{"compound": "Mn₂RhAu₆", "space_group": "No. 12", "method": "r2SCAN", "formation energy [eV atom⁻¹]": -0.2}
{"compound": "MgAgAu₄", "space_group": "No. 12", "method": "r2SCAN", "formation energy [eV atom⁻¹]": -0.3}
{"compound": "ZrTiCuIn", "space_group": "No. 99", "method": "r2SCAN", "formation energy [eV atom⁻¹]": -0.2}
{"compound": "K₃Pb₂NpS₆", "space_group": "No. 12", "method": "r2SCAN+rVV10", "formation energy [eV atom⁻¹]": -1.3}
{"compound": "Ba₂Au₂Sn", "space_group": "No. 15", "method": "r2SCAN", "formation energy [eV atom⁻¹]": -0.8}
{"compound": "TaRhAuZn", "space_group": "No. 99", "method": "r2SCAN", "formation energy [eV atom⁻¹]": -0.4}
{"compound": "Hf6Co16Ge7", "space_group": "Fm-3m", "method": "r2SCAN", "formation energy [eV atom⁻¹]": -0.4}
{"compound": "Sc₃ZrAl₈", "space_group": "No. 160", "method": "r2SCAN", "formation energy [eV atom⁻¹]": -0.6}
{"compound": "NaLiCoO₃", "space_group": "No. 15", "method": "r2SCAN+U", "formation energy [eV atom⁻¹]": -1.5}
{"compound": "Li₈ZrO₆", "space_group": "No. 148", "method": "r2SCAN", "formation energy [eV atom⁻¹]": -2.4, "experiment": "formation enthalpy = -3564.8 kJ/mol (298 K)"}
{"compound": "Ba₂SnSbTe₅", "space_group": "No. 36", "method": "r2SCAN+rVV10", "formation energy [eV atom⁻¹]": -1.0}
{"compound": "Nb12Sn3As", "space_group": "Pmmm", "method": "r2SCAN", "formation energy [eV atom⁻¹]": -0.3}
{"compound": "SrRuSi3", "space_group": "I4mm", "method": "r2SCAN", "formation energy [eV atom⁻¹]": -0.5}
{"compound": "LaAuSi", "space_group": "P-6m2", "method": "r2SCAN", "formation energy [eV atom⁻¹]": -0.9}
{"compound": "CsPtF₆", "space_group": "No. 166", "method": "r2SCAN", "formation energy [eV atom⁻¹]": -1.9}
{"compound": "Y₂Co₂Sn", "space_group": "No. 15", "method": "r2SCAN", "formation energy [eV atom⁻¹]": -0.4}